Calculated properties

As2TeSe2 in C2/m / HSE06 / computed band gap: 1.00 eV [observed: As2TeSe2 (amorphous): optical gap = 1.0 eV (298 K, photon energy where absorption coefficient is about 8 cm-1, optical transmission)]
orthorhombic YAl7N8 in Pmc21, orthorhombic / HSE06 / computed band gap: 4.41 eV
NaBaSnTaO6 in F-43m / HSE06 / computed band gap: 5.50 eV
Ba4ZnNi2O9 in P321 / r2SCAN+U / computed band gap: 1.89 eV
La6PdI8 in R-3 / HSE06 / computed band gap: 0.00 eV
tetragonal KTlI4 in I4mm, tetragonal / G0W0 with spin-orbit coupling / computed band gap: 2.56 eV
BiBS3 in R-3 / r2SCAN+rVV10 / computed band gap: 1.09 eV
monoclinic Ba2SiTe4 in P21/m, monoclinic / HSE06 / computed band gap: 1.77 eV
orthorhombic Cs2Ag2SiTe4 in Ibam, orthorhombic / r2SCAN+rVV10 / computed band gap: 1.50 eV
MgSi4C4O in P3m1 / r2SCAN+rVV10 / computed band gap: 1.55 eV
orthorhombic KLu2CuSe4 in Cmcm, orthorhombic / HSE06 / computed band gap: 1.77 eV
monoclinic HfGe2O6 in C2/c, monoclinic / HSE06 / computed band gap: 5.90 eV
La2MgO2Se2 in P42/nmc / HSE06 / computed band gap: 3.54 eV
orthorhombic BiCuTe2 in Pnma, orthorhombic / r2SCAN+D4 / computed band gap: 0.39 eV
hexagonal Cu2GeO3 in P63/m, hexagonal / HSE06 / computed band gap: 1.84 eV
orthorhombic MgIn2Se2S2 in Imma, orthorhombic / DD-r2SCANH with spin-orbit coupling / computed band gap: 1.68 eV